Computed values

Calculations on Pt on Al's site in α-Al2O3 (R-3c) with r²SCAN (remark: the spin is unsure) yield a no. of unpaired electrons for defect charge -5 of 0.0. Calculations on a substitutional Ta impurity at the Ga site (TaGa) in luzonite AlGa3As4 (alloy with ordered site occupancies) with r²SCAN (remark: the spin is unsure) yield a no. of unpaired electrons for defect charge +2 of 0.0, a no. of unpaired electrons for defect charge +1 of 1, a no. of unpaired electrons for defect charge 0 of 2, a local magnetic moment on the Ta atom in charge state +1, within its PAW sphere of 0.64 μ_B and a local magnetic moment on the Ta atom in charge state 0, within its PAW sphere of 1.19 μ_B. With r²SCAN, we obtain for a substitutional Pd impurity at the Si site (PdSi) in zinc blende GeSi (remark: the spin is unsure) a no. of unpaired electrons for defect charge +1 of 1 and a local magnetic moment on the Pd atom in charge state +1, within its PAW sphere of 0.21 μ_B. Calculations on Ag in an interstitial position (Ag_i) in fluorite calcium fluoride with r²SCAN (remark: the spin is unsure; a lower state may be missing; the guest may have taken a host atom's site) yield a no. of unpaired electrons for defect charge -1 of 0.0. Calculations on interstitial Pd in In3AlAs4 (P-43m) (an ordered alloy) with r2SCAN+rVV10 (remark: the spin is unsure; a lower state may be missing) yield a no. of unpaired electrons for defect charge +1 of 1, a no. of unpaired electrons for defect charge 0 of 0.0 and a local magnetic moment on the Pd atom in charge state +1, within its PAW sphere of 0.23 μ_B. With r²SCAN, we obtain for a substitutional Re impurity at the Ta site (ReTa) in Ta3N5 (tantalum(V) nitride) (Cmcm) (site 8f (6 × N, mean bond length 2.09 Å)) (remark: the spin is unsure) a no. of unpaired electrons for defect charge +2 of 0.0, a no. of unpaired electrons for defect charge +1 of 1, a no. of unpaired electrons for defect charge 0 of 2, a local magnetic moment on the Re atom in charge state +1, within its PAW sphere of 0.71 μ_B and a local magnetic moment on the Re atom in charge state 0, within its PAW sphere of 1.37 μ_B. Calculations on a substitutional B impurity at the La site (BLa) in rhombohedral perovskite LAO with r²SCAN yield a no. of unpaired electrons for defect charge -2 of 0.0. Calculations on Pt on Zn's site in MgZnSe2 (P-4m2) (an ordered alloy) with r2SCAN+rVV10 (remark: the spin is unsure) yield a no. of unpaired electrons for defect charge +2 of 2, a no. of unpaired electrons for defect charge 0 of 2, a no. of unpaired electrons for defect charge -1 of 1, a no. of unpaired electrons for defect charge -2 of 0.0, a local magnetic moment on the Pt atom in charge state +2, within its PAW sphere of 0.62 μ_B and a local magnetic moment on the Pt atom in charge state 0, within its PAW sphere of 0.95 μ_B.